DFT results

MACE-MPA-0+D3(BJ) (machine-learned potential) run on rhombohedral Zn2Cd3Se2Te3 in R3m, no. 160 finished: elastic stiffness coefficient c44 = 12.02 GPa, polycrystalline Poisson's ratio ν (Hill average) = 0.357, speed of sound (longitudinal, polycrystalline) = 3.426 km/s, shear sound speed (polycrystalline) = 1.613 km/s, Debye temperature from elastic wave velocities = 174.1 K
MACE-MPA-0 (machine-learned potential) run on Sc2PtGa in P4/mmm, on the lattice of Sc2CoGa finished: elastic stiffness coefficient c44 = 76.92 GPa, polycrystalline Poisson's ratio ν (Hill average) = 0.370, speed of sound (longitudinal, polycrystalline) = 4.860 km/s, shear sound speed (polycrystalline) = 2.205 km/s, Debye temperature from elastic wave velocities = 287.8 K
PBEsol run on trigonal ZnHgCd4Se6 in P3m1, no. 156 finished: elastic stiffness coefficient c44 = 13.51 GPa, polycrystalline Poisson's ratio ν (Hill average) = 0.366, speed of sound (longitudinal, polycrystalline) = 3.517 km/s, shear sound speed (polycrystalline) = 1.619 km/s, Debye temperature from elastic wave velocities = 180.5 K
PET-OMat-S (machine-learned potential) run on ZnZr3C2 in P63/mmc finished: elastic stiffness coefficient c44 = 43.81 GPa, polycrystalline Poisson's ratio ν (Hill average) = 0.274, speed of sound (longitudinal, polycrystalline) = 5.697 km/s, shear sound speed (polycrystalline) = 3.178 km/s, Debye temperature from elastic wave velocities = 419.9 K
AM05 run on ZrPtPb in F-43m finished: elastic stiffness coefficient c44 = 57.95 GPa, polycrystalline Poisson's ratio ν (Hill average) = 0.315, speed of sound (longitudinal, polycrystalline) = 4.064 km/s, shear sound speed (polycrystalline) = 2.113 km/s, Debye temperature from elastic wave velocities = 250.5 K
PET-OMAD-S (machine-learned potential) run on trigonal Al4In2As5Sb in P3m1, no. 156 finished: elastic stiffness coefficient c44 = 25.00 GPa, polycrystalline Poisson's ratio ν (Hill average) = 0.290, Vickers hardness (empirical model) = 4.344 GPa, speed of sound (longitudinal, polycrystalline) = 4.644 km/s, shear sound speed (polycrystalline) = 2.527 km/s, Debye temperature from elastic wave velocities = 284.7 K
PET-OMat-S (machine-learned potential) run on tetragonal Pt6CrAs in P4/mmm, no. 123 finished: elastic stiffness coefficient c44 = 31.28 GPa, polycrystalline Poisson's ratio ν (Hill average) = 0.398, speed of sound (longitudinal, polycrystalline) = 3.548 km/s, shear sound speed (polycrystalline) = 1.461 km/s, Debye temperature from elastic wave velocities = 197.4 K
PET-OMat-S (machine-learned potential) run on tetragonal PdFe2Ti3 in P4/mmm, no. 123 finished: elastic stiffness coefficient c44 = 51.99 GPa, polycrystalline Poisson's ratio ν (Hill average) = 0.340, speed of sound (longitudinal, polycrystalline) = 5.871 km/s, shear sound speed (polycrystalline) = 2.892 km/s, Debye temperature from elastic wave velocities = 402.3 K
SevenNet-0+D3(BJ) (machine-learned potential) run on trigonal ReRb2F6 in P-3m1, no. 164 finished: elastic stiffness coefficient c44 = 9.54 GPa, polycrystalline Poisson's ratio ν (Hill average) = 0.330, speed of sound (longitudinal, polycrystalline) = 2.771 km/s, shear sound speed (polycrystalline) = 1.396 km/s, Debye temperature from elastic wave velocities = 181.6 K
PET-OMat-S (machine-learned potential) run on tetragonal BiZnSrSb in I4/mmm, no. 139 finished: elastic stiffness coefficient c44 = 19.43 GPa, polycrystalline Poisson's ratio ν (Hill average) = 0.282, speed of sound (longitudinal, polycrystalline) = 3.037 km/s, shear sound speed (polycrystalline) = 1.673 km/s, Debye temperature from elastic wave velocities = 180.2 K
r2SCAN run on ReIr3 in P63/mmc finished: elastic stiffness coefficient c44 = 123.6 GPa, polycrystalline Poisson's ratio ν (Hill average) = 0.305, speed of sound (longitudinal, polycrystalline) = 5.303 km/s, shear sound speed (polycrystalline) = 2.808 km/s, Debye temperature from elastic wave velocities = 385.4 K
SevenNet-l3i5 (machine-learned potential) run on hexagonal In3PdIrTi3 in P-6, no. 174 finished: elastic stiffness coefficient c44 = 24.15 GPa, polycrystalline Poisson's ratio ν (Hill average) = 0.386, speed of sound (longitudinal, polycrystalline) = 3.779 km/s, shear sound speed (polycrystalline) = 1.631 km/s, Debye temperature from elastic wave velocities = 207.4 K
PET-MAD-S 1.6 (machine-learned potential) run on rhombohedral CuRu3Y2 in R-3m, no. 166 finished: elastic stiffness coefficient c44 = 45.90 GPa, polycrystalline Poisson's ratio ν (Hill average) = 0.374, speed of sound (longitudinal, polycrystalline) = 4.613 km/s, shear sound speed (polycrystalline) = 2.067 km/s, Debye temperature from elastic wave velocities = 267.9 K
PET-MAD-S 1.6+D3(BJ) (machine-learned potential) run on AgVF6 in R-3 finished: elastic stiffness coefficient c44 = 11.47 GPa, polycrystalline Poisson's ratio ν (Hill average) = 0.348, speed of sound (longitudinal, polycrystalline) = 2.874 km/s, shear sound speed (polycrystalline) = 1.388 km/s, Debye temperature from elastic wave velocities = 195.6 K
PET-MAD-S 1.6 (machine-learned potential) run on tetragonal Rb2Cd2PBi in P4mm, no. 99 finished: elastic stiffness coefficient c44 = 11.82 GPa, polycrystalline Poisson's ratio ν (Hill average) = 0.241, speed of sound (longitudinal, polycrystalline) = 2.752 km/s, shear sound speed (polycrystalline) = 1.608 km/s, Debye temperature from elastic wave velocities = 167.8 K
SevenNet-l3i5 (machine-learned potential) run on trigonal HgCd5Se3Te3 in P3m1, no. 156 finished: elastic stiffness coefficient c44 = 10.75 GPa, polycrystalline Poisson's ratio ν (Hill average) = 0.356, speed of sound (longitudinal, polycrystalline) = 3.030 km/s, shear sound speed (polycrystalline) = 1.432 km/s, Debye temperature from elastic wave velocities = 149.1 K
SevenNet-l3i5 (machine-learned potential) run on tetragonal CuCoTi6 in I4/mmm, no. 139 finished: elastic stiffness coefficient c44 = 30.56 GPa, polycrystalline Poisson's ratio ν (Hill average) = 0.401, speed of sound (longitudinal, polycrystalline) = 5.234 km/s, shear sound speed (polycrystalline) = 2.131 km/s, Debye temperature from elastic wave velocities = 287.9 K
PET-OMat-S (machine-learned potential) run on MgNa2SnS4 in I-4 (remark: doubtful: it relaxed to a cell whose proportions differ from the given one's by over 8%) finished: elastic stiffness coefficient c44 = 15.99 GPa, polycrystalline Poisson's ratio ν (Hill average) = 0.355, speed of sound (longitudinal, polycrystalline) = 4.058 km/s, shear sound speed (polycrystalline) = 1.923 km/s, Debye temperature from elastic wave velocities = 215.6 K
BLYP run on cubic Au2Ge in Fm-3m, no. 225 finished: elastic stiffness coefficient c44 = 2.55 GPa, polycrystalline Poisson's ratio ν (Hill average) = 0.473, speed of sound (longitudinal, polycrystalline) = 2.321 km/s, shear sound speed (polycrystalline) = 0.521 km/s, Debye temperature from elastic wave velocities = 63.18 K
PET-MAD-S 1.6 (machine-learned potential) run on rhombohedral InAg2CuLa4 in R-3m, no. 166 finished: elastic stiffness coefficient c44 = 12.68 GPa, polycrystalline Poisson's ratio ν (Hill average) = 0.390, speed of sound (longitudinal, polycrystalline) = 3.086 km/s, shear sound speed (polycrystalline) = 1.311 km/s, Debye temperature from elastic wave velocities = 146.8 K
PBEsol run on rhombohedral AuScTe2 in R-3m, no. 166, on the lattice of ScInTe2 finished: elastic stiffness coefficient c44 = -157.2 GPa
MACE-MPA-0 (machine-learned potential) run on hexagonal Al2CdC in P63/mmc, no. 194 finished: elastic stiffness coefficient c44 = 12.32 GPa, polycrystalline Poisson's ratio ν (Hill average) = 0.347, speed of sound (longitudinal, polycrystalline) = 5.028 km/s, shear sound speed (polycrystalline) = 2.435 km/s, Debye temperature from elastic wave velocities = 332.5 K
LDA run on tetradymite-type Sb2SeTe2 finished: elastic stiffness coefficient c44 = 30.24 GPa, polycrystalline Poisson's ratio ν (Hill average) = 0.243
SevenNet-0 (machine-learned potential) run on tetragonal Cr4W5 in I4/mmm, no. 139 finished: elastic stiffness coefficient c44 = 34.43 GPa, polycrystalline Poisson's ratio ν (Hill average) = 0.428, speed of sound (longitudinal, polycrystalline) = 4.595 km/s, shear sound speed (polycrystalline) = 1.625 km/s, Debye temperature from elastic wave velocities = 226.1 K